Calculated properties

According to DFT (r2SCAN), an O atom (bonded to 2 In and 2 Ga; to 2 In and 1 Ga without the defect; 2.94 Å from the defect) at an O vacancy holding one H (charge -1; as H on metal; the missing O was bonded to 1 In, 1 Ga and 1 Zn; nearest metals Ga at 1.7 Å, Zn at 1.9 Å, Zn at 2.9 Å, In at 3.2 Å and In at 3.6 Å) in low-density non-crystalline InGaZnO$_4$ (mass density 5.24 g/cm³) (remark: not checked against measurements; a learned potential made the glass; it may ionize in a larger cell; metals trap two of the electrons, and in HSE06 such forms are almost never as stable as charge +1; without the cell's charged background, about 0.2 eV higher per unit of positive charge; with the core hole its sign may differ) has a ΔE$_B$(O 1s, initial state) with respect to the pristine-film O average of -0.04 eV and a defect-induced initial-state shift in the O 1s binding energy of the same atom of 0.04 eV.